At the harmonic transition-state theory on r2SCAN+rVV10//rev-vdW-DF2 level, the reaction H2O2* → 2 OH* on Ir(111) precovered with 2.9 PF3 per nm² (1.03 nm² cell) (remark: the same calculation in rev-vdW-DF2 missed its lab check on clean surfaces' barriers) shows a 200 °C forward rate constant, log10(k/s⁻¹) of 11.8, a 300 °C forward rate constant, log10(k/s⁻¹) of 12.0, a 400 °C forward rate constant, log10(k/s⁻¹) of 12.2 and a 300 °C reverse rate constant per site at unit coverages, log10(k/s⁻¹) of -9.7.

According to DFT (PBEsol), a single Ir atom adsorbed on Au(100) (remark: the same calculation in r2SCAN+rVV10 missed its lab check on barriers; the adatom is metastable, as it's lower once it enters or rearranges the surface; functionals disagree on its spin) has a hopping barrier along the easiest diffusion direction of 1.669 eV and a barrier for replacement of a surface-layer atom by the adatom (exchange process) of 0.155 eV.

At the rev-vdW-DF2 level, the band of the Si-O stretch of O bonded to two Al and Si (one mode per cell) at the reacting site after the step O-H* + SiMe2(NMe2)2 → O-SiMe2(NMe2)* + HNMe2 on hydroxylated α-Al2O3(0001), with 15.3 bridging OH per nm² (1.4 nm² cell) (remark: not checked against measurements; the product may have lower forms) shows an out-of-plane IR intensity per cell of 160 km/mol.

According to r2SCAN+rVV10, the etch step (*Ge)2(*GeBr)GeBr + HF(g) → (*Ge)2GeBrF + *GeHBr (HF breaking the Ge-Ge dimer bond) on Ge(100)-(2×1):Br with one Br per dimer atom (1.28 nm² surface cell) (remark: not checked against measurements) has a reactant adsorption energy (negative if bound) of -0.31 eV, a reaction energy from separated reactants to product of 0.48 eV and a net energy change from non-interacting reactants to product at the preferred site among those tested of 0.41 eV.

At the rev-vdW-DF2 level, the band of the Si-O stretch of OH bonded to Si (mixed with the bend of OH bonded to Si; motion of the slab's own bonds; one mode per cell) at the reacting site before the step Hf-O-H* + Ti(OMe)4 → Hf-O-Ti(OMe)3* + MeOH (earlier: HfCl4 binds at O-H and loses Cl as HCl, then H2O replaces the grafted group's Cl with OH, releasing HCl (three times)) on alpha-cristobalite SiO2 (101) surface carrying 4.9 × 10¹⁴ single silanols/cm² (cell area 1.6 nm²) (remark: such values missed their lab check in r2SCAN+rVV10) shows a harmonic frequency ω of 911 cm⁻¹.

According to HSE06-D3(BJ)//r2SCAN+rVV10 with a ωB97M-V cluster correction, the reaction N-H* + N-AlMe(OiPr)* → (N)2Al(OiPr)* + CH4 (later ligand exchange; following N-H* + AlMe2(OiPr) → N-AlMe(OiPr)* + CH4; the grafted Al is bonded to one N and two NH2 of the surface) on β-Si3N4(0001) slab with 6.0 NH2 and 6.0 NH surface sites per nm² (1.50 nm² supercell) (remark: r2SCAN+rVV10 missed its lab check on barriers; a higher saddle may lie on the way; other bonds change too) has an activation energy of 1.18 eV and an activation barrier for the reverse reaction, starting from the adsorbed products of 1.34 eV.

At the rev-vdW-DF2 level, the reaction AlH2(acac)* → AlH(acac)* + H* on Mo(110) (acac: acetylacetonate) (remark: this method puts whole depositions too far uphill) shows an energy of reaction with all species adsorbed separately of -0.34 eV.

According to r2SCAN meta-GGA, an O atom (bonded to 1 Ga and 3 Zn; 3.06 Å from the defect) at interstitial H (charge -1; as H on metal; nearest metals Zn at 1.6 Å, Zn at 1.8 Å, Zn at 2.7 Å, Zn at 3.0 Å and Ga at 3.1 Å) in amorphous oxide with a metal composition of In:Ga:Zn = 1:1:4 (remark: such values missed their lab check; a learned potential made the glass; usually not the lowest form at this charge) has a ¹⁷O C_Q of 3.21 MHz and a η (EFG) of 0.61.

According to r2SCAN meta-GGA, t-phase ZrO2 (P42/nmc) doped with 3.12% La (cation-site basis) and 1.56% Cl (anion-site basis) (unstressed, disorder represented by a single Zr31LaO63Cl quasirandom cell) (remark: the same calculation in r2SCAN+rVV10 missed its lab check; the tetragonal cell has distorted in this method) has a ΔE relative to the polar Pca2_1 phase of 37.5 meV per formula unit.

According to PBE0-D3(BJ)/SMD//B3LYP-D4, the aqueous oxidation of the Si-H bond of Si-H on the dimer of a nine-atom cage cut from Si(100) and capped with H (a cluster model of silicon) by H2O2 with HCl (1 mol dm⁻³ preassociated etchant, 3 further water molecules treated explicitly, oxidation in one elementary step) (remark: this method missed its lab check) has a Gibbs energy of activation at 25 °C taken as the largest increase from the reactants or any preceding minimum of 111.6 kJ/mol and a log₁₀(k_TST/s⁻¹) per bond (25 °C, [preassociated etchant] = 1 M) of -6.8.

According to PW6B95-D3(BJ)//ωB97X-D3(BJ), the abstraction Al(CH3CH(CH3)O)(CH3)2 + CF3 → Al(CH3CH(CH2)O)(CH3)2 + CHF3 in the gas phase has an enthalpy of reaction at 298 K of -10.3 kJ/mol.

According to r2SCAN+rVV10, HF-covered Si(111):H (one H atop each top-layer Si atom, 5.2 adsorbed HF per nm²) (1.15 nm² surface cell) (remark: a rebuilt layer, which a real surface needn't reach; this method missed its lab check on level shifts) has a change in vacuum level on surface modification, aligned to the potential in the slab interior of 0.92 eV.

According to HSE06 ΔSCF on r2SCAN geometries, an O atom (neighbours Ga at 1.85 Å (which has 5 O), Ga at 1.87 Å (4 O), Ga at 2.02 Å (5 O); 1.45 Å from the defect) at an O vacancy (charge +2; the missing O was bonded to 3 Ga; nearest metals Ga at 1.8 Å, Ga at 2.0 Å, Ga at 2.4 Å, Ga at 3.2 Å and Ga at 3.2 Å) in amorphous Ga-Zn-O with Ga:Zn = 5:1 (remark: not checked against measurements; a learned potential made the glass; without the cell's charged background, about 0.2 eV higher per unit of positive charge) has an O 1s core-level binding energy shift relative to the O average in the defect-free film of 0.22 eV.

At the HISS level, a near-interface V_O–H defect in the o-HfO2(100)/a-SiO2 stack (in o-HfO2, 0.3 Å away from interface 1) (remark: one site in one model; a metastable level in HSE06; the passivant doesn't stay bonded at the defect; its depth differs with its charge; the same calculation in HSE06 missed its lab check) shows a trap energy above the o-HfO2 valence band maximum, +3/+2 transition of 5.69 eV, a trap energy above the o-HfO2 valence band maximum, +2/+1 transition of 2.38 eV and a trap energy above the o-HfO2 valence band maximum, +1/0 transition of 5.73 eV.

According to r2SCAN on r2SCAN+rVV10 geometries, a surface Hf atom (bonded to 6 O, and to As of the adsorbate; 1.1 Å below the adsorbate-free surface's top heavy atom) beside intact adsorbed AsH3 on bare m-HfO2(-111) surface (θ = 0.76 nm⁻²) has a ground-state q_Bader(Hf) of 2.61 e and a net Bader charge of the core-ionized hafnium atom, core-hole charge included of 2.71 e.

At the r2SCAN+rVV10 with HSE06 band edges level, O on Te's site in Mg3CdTe4 in P-43m (an ordered alloy) (remark: a charge may not be stable) shows a highest stable charge state of 1 e and a lowest stable net charge of -2 e.